According to r2SCAN meta-GGA, Cl interstitial in amorphous In-Ga-O (In:Ga = 1:5) (remark: a learned potential made the glass; not checked against measurements; a lower hop is often missed; one hop doesn't show how mobile it is) has a standard deviation across sites of the lowest single-hop activation energy of Cl, charge -1 of 0.71 eV. According to HSE06 (relaxed in HSE06), hydrogen-occupied oxygen vacancy (one H) in a-In-W-Zn-O, metal atomic ratio In:W:Zn = 3:1:2 (remark: a learned potential made the glass; not checked against measurements) has a σ(Em,min) over sites, metal-bound H → OH, q = +1 of 0.21 eV and a SD over sites of the lowest one-hop barrier, H moving among the metal atoms, q = +1 of 0.38 eV. According to HSE06 (relaxed in HSE06), Cl interstitial in amorphous In-Ga-Zn-O (In:Ga:Zn = 10:1:1) (remark: a learned potential made the glass; not checked against measurements; a lower hop is often missed; one hop doesn't show how mobile it is) has a standard deviation across sites of the lowest single-hop activation energy of Cl, charge -1 of 0.63 eV. According to HISS, Cl interstitial in amorphous In-Zn-O (In:Zn = 5:1) (remark: a learned potential made the glass; not checked against measurements; a lower hop is often missed; one hop doesn't show how mobile it is) has a standard deviation across sites of the lowest single-hop activation energy of Cl, charge -1 of 0.84 eV.